ωB97M-V//r²SCAN+rVV10 run on fluorinated α-Al₂O₃(0001) with 15.3 F/nm², reaction Al(dmae)* + 2 F* → Al vacancy + AlF2(dmae)(g) (dmae = 2-dimethylaminoethoxide) at a top Al atom (originally bonded to 3 O and 3 F), 1.37 nm² slab cell (remark: not checked against measurements) finished: desorption energy of the etch product = 3.83 eV
rev-vdW-DF2//r²SCAN+rVV10 run on clean surface of amorphous HfO₂, reaction Hf(HCOO)4* + 4 H* (on O) → Hf vacancy holding 4 H + Hf(HCOO)4(g) at a top Hf atom (originally bonded to 5 O), 1.19 nm² slab cell (remark: not checked against measurements; a state may be metastable; one patch of a glass that a learned potential made) finished: desorption energy of the etch product = 3.18 eV
rev-vdW-DF2//r²SCAN+rVV10 run on α-AlF₃(01-12) at its fivefold-coordinated site, reaction AlCl2* + F* → Al vacancy + AlFCl2(g) at a top Al atom (originally bonded to 5 F), 1.92 nm² slab cell (remark: not checked against measurements; a state may be metastable) finished: desorption energy of the etch product = 3.73 eV